Calculated properties

Ba2PbTiO6 (#225) | SevenNet-l3i5 (machine-learned potential) | formation energy -2.4 eV/atom
ordered CuBr0.5I0.5 (#160) | r²SCAN+rVV10 (remark: doubtful: it includes the strain energy of another functional's geometry) | formation energy -0.4 eV/atom
RhCo7 (Fmmm) | PBEsol | formation energy 0.0 eV/atom
CrNbC2 (R-3m) | LDA (remark: doubtful: it includes the strain energy of another functional's geometry) | formation energy -0.2 eV/atom
GaBAsSb (P3m1) | r²SCAN (remark: doubtful: it includes the strain energy of another functional's geometry) | formation energy 0.2 eV/atom
SnH4 (#63) | PBEsol | formation energy 0.2 eV/atom
PbMgSeTe (#156) | LDA | formation energy -0.6 eV/atom
Sr3Ca3Au2Hg2 (#38) | PBEsol | formation energy -0.6 eV/atom